InGaZnO4 quenched into the amorphous state at 270 K ps⁻¹, O atom (bonded to 2 In and 1 Ga; 2.89 Å from the defect) at interstitial H (charge -1; as a hydroxyl; nearest metals Zn at 2.5 Å, Ga at 2.6 Å, Zn at 2.6 Å, Ga at 2.8 Å and In at 2.8 Å) by r2SCAN (remark: such values missed their lab check; a learned potential made the glass; it may ionize in a larger cell; metals trap two of the electrons, and in HSE06 such forms are almost never as stable as charge +1) -> quadrupole coupling C_Q of ¹⁷O 3.75 MHz, field-gradient asymmetry η 0.23